crystal  space group  theory  result  measured
LiV(PO4)(OH)  P-1  r²SCAN  calculated least direct gap 0.83 eV  -
Mg2NiReO6  R3  r²SCAN+U+rVV10  calculated least direct gap 0.43 eV  -
CdSe  P4/nmm  HSEsol  calculated least direct gap 1.65 eV; density 6.39 g/cm³  CdSe (P63mc): density 5.74 g/cm³ (300 K); CdSe (hexagonal, P63mc): band gap 1.8 eV
Mg(ClO4)2  P21/c  r²SCAN+rVV10  calculated least direct gap 6.71 eV  -